formula & symmetry & case & theory & remark & surface energy [J/m2] & expt. \\
\hline
BaCu6As2 & P4/mmm & (001) face, alternate slab termination & PBEsol & - & 0.9 & - \\
C6H12O & Pc & (001) face & r2SCAN+rVV10 & - & 0.2 & - \\
KMgSbTe3 & P21/m & (10-1) face & r2SCAN+rVV10 & - & 0.3 & - \\
CuCd2InS4 & Cm & (001) surface & r2SCAN & - & 0.4 & - \\
tetragonal TiSnO3 & - & (001) face & r2SCAN+U+rVV10 & may be polar & 0.7 & - \\
Zr5Se & C2/m & (001) face & r2SCAN & - & 0.8 & - \\
Cu2GaBSe4 & I-4 & (102) surface & r2SCAN+rVV10 & - & 0.6 & - \\
AgCuHgSnTe4 & I-4 & (103) face & r2SCAN+rVV10 & - & 0.5 & - \\
Ge4SeS3 & P-1 & (001) face & r2SCAN+D4 & - & 0.2 & - \\
monoclinic copper germanium sulfide & Cc & (110) face & r2SCAN & - & 0.4 & - \\
stannite CuZn2GaS4 & - & (001) face & r2SCAN & - & 0.8 & - \\
CaY2Te4 & P2/m & (001) face & r2SCAN & - & 0.4 & - \\
Th2Tl & I4/mcm & (332) face & r2SCAN & - & 1.1 & - \\
Sr2V3O9 & Cc & (010) face & r2SCAN & - & 0.8 & - \\
Sc16HfCo24Ir7 & C2/m & (10-1) surface & r2SCAN & - & 2.0 & - \\
Ca2Ga2O5 & Ima2 & (010) face & r2SCAN & - & 1.3 & - \\
tin (Sn) & P6/mmm & (0001) face & r2SCAN & - & 0.5 & Sn (I41/amd): mean surface energy = 0.68 J/m² (solid at melting point) \\
Fe6CoSi & P4/mmm & (112) face & r2SCAN & - & 2.4 & - \\
InSb2Te & P4/mmm & (210) face & r2SCAN+rVV10 & - & 0.5 & - \\
Sr3Ni2Ga9 & Immm & (130) face, without spin polarization & r2SCAN+rVV10 & - & 1.0 & - \\
NiCu8 & I4/mmm & (411) surface, no spin & r2SCAN & - & 1.8 & - \\
HfZn & Pm-3m & (111) face & r2SCAN & - & 2.1 & - \\
BaPd3Ag2 & Cmmm & (021) face & r2SCAN & - & 1.1 & - \\
Bi3AsTe2 & C2/c & (110) face & r2SCAN+rVV10 & - & 0.2 & - \\